First-principles data

- Al3AsSb2 in P-4m2: DFT-PBEsol formation energy -0.20 eV/atom
- Cd1 Cl6 Na1 Sc1 in P3: DFT-HSE06 formation energy -1.71 eV/atom
- Cs1 N1 S3 in R3m: DFT-PBEsol formation energy -0.06 eV/atom
- C5 Ge1 Sn2 in Pm: DFT-r2SCAN formation energy 1.07 eV/atom